Calculated properties

Compound & Theory & Remark & Diffusion barrier of the Co_CuV_Cu pair along [1$\bar{1}$0] [eV] & Diffusion barrier of the Co_CuV_Cu pair along [22$\bar{1}$] [eV] & Co interstitial/interstitialcy migration energy, [1$\bar{1}$0] direction [eV] & Co interstitial/interstitialcy migration energy, [22$\bar{1}$] direction [eV] \\
\hline
Co grain boundary diffusion along the Σ9 (114)[1$\bar{1}$0] symmetric tilt boundary in fcc Cu & r²SCAN & this method missed its lab check & 0.61 & 0.71 & 0.53 & 0.63 \\